Calculated properties

| formula | symmetry | system | functional | result |
|---|---|---|---|---|
| tetragonal LiSr2Mg7P2 | P4/nmm | wavelength: 532, thickness: 10 | PBEsol, for the best-conducting or the mean polarisation | lowest plasmon energy for the most conductive or the average polarisation 12.19 eV |
| rhombohedral Pb2AlSbO6 | R3m | - | a calculation of effective masses (r2SCAN on HSE06's structure, without spin-orbit coupling) | ⟨mh*⟩ (r²SCAN) 0.74 mₑ; electron density-of-states effective mass 0.37 mₑ; electron effective mass in the lightest direction 0.37 mₑ; maximum directional electron effective mass 0.37 mₑ; energy separation to the next conduction band at the CBM 4.89 eV; density of states effective mass of holes mdh 2.23 mₑ |